Computed values

Crystal & Space group & Theory & Result & lab value \\
\hline
rhombohedral KPS3 & R3c & DFT-HSE06 & calculated minimum vertical gap between the valence and conduction bands 2.35 eV & - \\
rhombohedral GeSbTe2Cl & R3m & DFT-HSE06 & calculated minimum vertical gap between the valence and conduction bands 1.27 eV & - \\
AgBiTe2 & Fdd2 & DFT-HSE06 & calculated minimum vertical gap between the valence and conduction bands 0.65 eV & AgBiTe2 (rocksalt (B1), Fm-3m): band gap 0.3 eV \\
rhombohedral RbNbO3 & R3m & DFT-HSE06 & calculated minimum vertical gap between the valence and conduction bands 5.11 eV; mass density 5.48 g/cm³; energy relative to competing phases 74 meV/atom & - \\
hexagonal K2ZrF6 & P-62m & DFT-HSE06 & calculated minimum vertical gap between the valence and conduction bands 9.03 eV & - \\
orthorhombic RbAgCl2 & Cmcm & DFT-HSE06 & calculated minimum vertical gap between the valence and conduction bands 3.75 eV; mass density 3.54 g/cm³; energy relative to competing phases -5 meV/atom & - \\
AgPb2SeI3 & P3m1 & PBE0 & calculated minimum vertical gap between the valence and conduction bands 2.37 eV; mass density 6.09 g/cm³ & - \\
rhombohedral Al2S3 & R-3c & DFT-HSE06 & calculated minimum vertical gap between the valence and conduction bands 3.69 eV & Al2S3 (α, P61): band gap 4.1 eV (300 K) \\
monoclinic CuScTe2 & C2/m & HSE06+D3 & calculated minimum vertical gap between the valence and conduction bands 0.78 eV; mass density 6.37 g/cm³ & - \\
orthorhombic FeSe2 & - & DFT-HSE06 & calculated minimum vertical gap between the valence and conduction bands 2.20 eV & - \\
Mg3MoN4 & Pmn21 & DFT-HSE06 & calculated minimum vertical gap between the valence and conduction bands 4.33 eV & - \\
triclinic Li3ICl6 & P-1 & DFT-HSE06 & calculated minimum vertical gap between the valence and conduction bands 3.36 eV & - \\